Simulation summary

According to LAK on r²SCAN geometries, magnesium-doped P6₃mc GaN with 2.08% substitution on the gallium sublattice (9.2×10²⁰ dopant atoms/cm³) (periodic neutral impurities, r2SCAN lattice of the undoped host, spin-orbit coupling neglected) (remark: not checked against measurements) has a shift of the valence band edge on doping (aligned at the host's cores) of 0.047 eV, a spectral weight kept by the valence band edge of 96 %, a share of the valence band edge on Mg of 0.3 %, a shift of the conduction band edge on doping (aligned at the host's cores) of 0.076 eV, a spectral weight kept by the conduction band edge of 99 % and a share of the conduction band edge on Mg of 0.2 %.

According to ωB97M-V//PBE0-D3(BJ), the gas-phase reaction CH3CCN(CH3)CH3 → CH3N(CH3)CCCH2 + H (remark: not checked against measurements) has a reaction enthalpy at 298 K of 363.1 kJ/mol.

At the optB88-vdW//rev-vdW-DF2 level, the elementary step AlH3I* + * → AlH2I* + H* on Al3Ta(110) with Al termination (remark: the same calculation in rev-vdW-DF2 missed its lab check) shows an activation barrier from the adsorbed reactant of 0.22 eV.

At the optB88-vdW//r²SCAN+rVV10 level, the reaction O-H* + Ru(tmm)(CO)3 → O-Ru(CO)3(tmm·H)* (Ru(tmm)(CO)3 = tricarbonyl(trimethylenemethane)ruthenium) at a full inhibitor layer of butyl(dimethylamino)dimethylsilane (bound by SiMe2(nBu)(NMe2) + H* → SiC6H15* + C2H7N; 2.1 per nm²) on amorphous SiO2 film surface with an areal OH density of 4.1/nm² (1.45 nm² supercell) (remark: not checked against measurements; from a constrained structure, not a true saddle; one patch of a glass that a learned potential made; the slab has a lower form) shows a transition-state energy (relative to the separated reactants) of 0.81 eV, an activation barrier (from the adsorbed state) of 1.40 eV and a shift of the transition-state energy by the inhibitor (inhibited less uninhibited surface, each at its best site) of 0.91 eV.

At the rev-vdW-DF2//r²SCAN+rVV10 level, the reaction SiCl4 → SiCl3* + Cl* (dissociative adsorption) on bare Mo(110) surface (1.12 nm² surface cell) (remark: not checked against measurements; other bonds change too) shows a reaction energy (from the separated reactants to the product) of -5.60 eV.

According to DFT (r2SCAN), the Σ11 (554)/(-1-18)[1-10] asymmetric tilt grain boundary in bcc Ta (remark: not checked against measurements; may depend on the cell's size) has a work of separation to the crystal's plain, relaxed faces of 4.31 J/m².

At the r²SCAN-D4//PBE0-D3(BJ) level, the gas-phase reaction Ag(NEtMe) → Ag + NEtMe (remark: not checked against measurements) shows a bond dissociation enthalpy at 298 K of 116.7 kJ/mol.

According to r²SCAN-D4//PBE0-D3(BJ), the gas-phase reaction GeMe3I → GeMe2I + Me has a bond dissociation enthalpy at 298 K of 300.0 kJ/mol.